Simulation summary

HLE17 run on TaNbCo2SiGe (I-4, No. 82) (remark: doubtful) finished: mean electron effective mass = 1.30 m_e